First-principles data

At the DFT-PBE level, Cl substituting for O (site 1 of 2) in GaAlO3 (R32) (1 in 24) (remark: doubtful: it includes the strain energy of another functional's geometry) shows a substitution energy E_sub of 6.40 eV. According to DFT-PBE, Pb substituting for Ge in MoGeSi (I4mm) (1 in 9) has a substitution energy E_sub of 2.44 eV. According to PBEsol+D3(BJ), Ga_Cd in greenockite (CdS) (on 1 of 18 sublattice sites) (remark: doubtful: it includes the strain energy of another functional's geometry) has a substitution energy E_sub of 0.65 eV. According to DFT-r2SCAN, B substituting for C (site 1 of 2) in Ta6C2N (P312) (1 in 6) has a substitution energy E_sub of 0.76 eV. According to DFT-PBEsol, W_Ta (site 1 of 2) in Ta2NbP3 (C2) (on 1 of 10 sublattice sites) has a substitution energy E_sub of 0.80 eV. At the DFT-r2SCAN level, Br substituting for Cl in a sheet of ZrNCl (1 in 8) (remark: doubtful: it includes the strain energy of another functional's geometry) shows a substitution energy E_sub of 0.38 eV. According to DFT-PBE, In_Hf (site 1 of 2) in Hf2TiVO8 (Pm) (on 1 of 4 sublattice sites) (remark: doubtful) has a substitution energy E_sub of 5.32 eV. At the PET-OMat-S (machine-learned potential) level, Al_In in InSb (P3m1) (on 1 of 18 sublattice sites) shows a substitution energy E_sub of 0.01 eV. According to DFT-PBE, a vanadium-on-Re substitution in ReO3 (P6322) (+1.5% (0001) epitaxial strain, dopant fraction 1/6) (remark: doubtful: it includes the strain energy of another functional's geometry) has a substitution energy E_sub of -1.29 eV. According to PET-OMat-S (machine-learned potential), Ga substituting for Si in MnSiN2 (Pna21) (1 in 8) has a substitution energy E_sub of 1.89 eV. At the PET-OMat-S (machine-learned potential) level, Zn_Si (site 2 of 4) in TiPt3Si4 (Pm) (on 1 of 16 sublattice sites) shows a substitution energy E_sub of 0.38 eV. At the MACE-MPA-0+D3(BJ) (machine-learned potential) level, P substituting for C in LiC (Immm) (1 in 16) shows a substitution energy E_sub of 0.68 eV.